| crystal | symmetry | case | functional | remark | result |
|---|---|---|---|---|---|
| Co₂NiSi₆ | I4/mmm | (110)-plane biaxial strain: +1.6%, cell clamped out of plane | PET-OMAD-S (machine-learned potential) | - | strain energy E_s 7.844 meV atom⁻¹; half-trace of the in-plane stress tensor (compression negative) 5.838 GPa |
| TlGaBi₂ | P4/mmm | -0.8% uniaxial strain parallel to [100] | PET-OMat-S (machine-learned potential) | - | strain energy E_s 0.212 meV atom⁻¹; σ (uniaxial, tension positive) -0.274 GPa |
| rutile MgF₂ | P4₂/mnm | (001)-plane biaxial strain: +1%, cell clamped out of plane | DFT-PBEsol | - | strain energy E_s 0.940 meV atom⁻¹; half-trace of the in-plane stress tensor (compression negative) 2.165 GPa |
| AlBNP | P-6m2 | +2% biaxial strain in the (0001) plane | PBE+D3(BJ) | - | strain energy E_s 19.96 meV atom⁻¹; half-trace of the in-plane stress tensor (compression negative) 10.90 GPa |
| Zn₂SnGeO₆ | R3 | (101̄0) in-plane biaxial strain of +3% | DFT-PBE | - | strain energy E_s 17.39 meV atom⁻¹; half-trace of the in-plane stress tensor (compression negative) 8.479 GPa |
| LaIn₆ | P4/nbm | +3% uniaxial strain parallel to [100] | DFT-PBEsol | doubtful | strain energy E_s 5.800 meV atom⁻¹ |
| YScTi2O7 | C2 | -1% uniaxial strain along [100] | SevenNet-l3i5 (machine-learned potential) | - | strain energy E_s 0.538 meV atom⁻¹; σ (uniaxial, tension positive) -1.216 GPa |
| Bi₃SbTe₆ | - | freestanding sheet, ε_biax = -1.2% in plane | DFT-PBEsol | - | strain energy E_s 2.345 meV atom⁻¹; avg. in-plane σ_2D (tension > 0) -0.909 N/m |
| Fe | I4/mmm | -1% biaxial strain in the (100) plane | MEAM (force field) | - | strain energy E_s 2.384 meV atom⁻¹; half-trace of the in-plane stress tensor (compression negative) -3.297 GPa |
| cubic perovskite BaSnO₃ | - | +0.5% uniaxial strain parallel to [001] | CHGNet 0.3.0+D3(BJ) (machine-learned potential) | - | strain energy E_s 0.216 meV atom⁻¹; σ (uniaxial, tension positive) 0.965 GPa |
| L12 Pd₃Au | - | (110)-plane biaxial strain: +2%, cell clamped out of plane | PET-OMAD-S (machine-learned potential) | - | strain energy E_s 13.74 meV atom⁻¹; half-trace of the in-plane stress tensor (compression negative) 7.173 GPa |
| Rh₅B₄ | P6₃/mmc | (101̄0)-plane biaxial strain: +2.4%, cell clamped out of plane | DFT-PBEsol | - | strain energy E_s 21.30 meV atom⁻¹; half-trace of the in-plane stress tensor (compression negative) 12.65 GPa |
| NaCuO | I4/mmm | -1.5% uniaxial strain parallel to [100] | DFT-PBE | - | strain energy E_s 0.764 meV atom⁻¹; σ (uniaxial, tension positive) -0.954 GPa |
| MgCu₂Se₂ | P4̄m2 | -0.5% uniaxial strain parallel to [100] | PBE+D3(BJ) | - | strain energy E_s 0.115 meV atom⁻¹; σ (uniaxial, tension positive) -0.350 GPa |
| BaZnOSe | Pm | (001)-plane biaxial strain: +3%, cell clamped out of plane | DFT-PBE | doubtful | strain energy E_s 11.26 meV atom⁻¹ |
| scrutinyite-type SnO₂ | - | (010) in-plane biaxial strain of -2% | rigid-ion Morse (force field) | - | strain energy E_s 11.35 meV atom⁻¹; half-trace of the in-plane stress tensor (compression negative) -7.779 GPa |
| Si₃C₅ | - | freestanding sheet, ε_biax = +0.8% in plane | MACE-MPA-0+D3(BJ) (machine-learned potential) | - | strain energy E_s 1.830 meV atom⁻¹; avg. in-plane σ_2D (tension > 0) 1.896 N/m |
| Pb₂ZrTiO₆ | I4/m | (001) in-plane biaxial strain of -1.2% | DFT-PBEsol | - | strain energy E_s 3.494 meV atom⁻¹; half-trace of the in-plane stress tensor (compression negative) -3.549 GPa |
| HfZrNb₂O₈ | P4̄m2 | (001) in-plane biaxial strain of -1% | PET-MAD-S 1.6 (machine-learned potential) | - | strain energy E_s 3.874 meV atom⁻¹; half-trace of the in-plane stress tensor (compression negative) -5.826 GPa |
| hcp Mg | - | (112̄0) in-plane biaxial strain of -2.4% | EAM (force field) | - | strain energy E_s 5.475 meV atom⁻¹; half-trace of the in-plane stress tensor (compression negative) -1.572 GPa |
| kochkarite (PbBi₄Te₇) | - | (0001) in-plane biaxial strain of +0.75% | PET-OMAD-S+D3(BJ) (machine-learned potential) | - | strain energy E_s 0.417 meV atom⁻¹; half-trace of the in-plane stress tensor (compression negative) 0.281 GPa |
| HfMoSi | Pnma | +4.5% biaxial strain in the (001) plane, other dimensions held | SevenNet-l3i5 (machine-learned potential) | - | strain energy E_s 64.12 meV atom⁻¹; half-trace of the in-plane stress tensor (compression negative) 12.26 GPa |
| ordered MoS₁.₅Se₀.₅ | - | freestanding sheet, uniaxial strain ε_xx = -0.75%, x ∥ shortest lattice vector | Stillinger-Weber (force field) | - | strain energy E_s 0.494 meV atom⁻¹; in-plane uniaxial stress (+ tensile, − compressive) -0.730 N/m |
| nitratine (NaNO₃) | - | -0.5% uniaxial strain parallel to [112̄0] | DFT-PBE | - | strain energy E_s 0.039 meV atom⁻¹; σ (uniaxial, tension positive) -0.192 GPa |